Computed values

[r²SCAN] near-interfacial interstitial H in a stack of nitrided SiO2 on the polar faces of 4H-SiC, interface 1: nitrided SiO2/4H-SiC(0001), Si face, depth into amorphous SiO2: 1.9 Å, bonded neighbors: 1 N (charge +1), 1 Si (charge -1) (remark: one site in one model; one charge is only metastable; the same calculation in HSE06 missed its lab check): +1/0 CTL referenced to the 4H-SiC VBM = 3.17 eV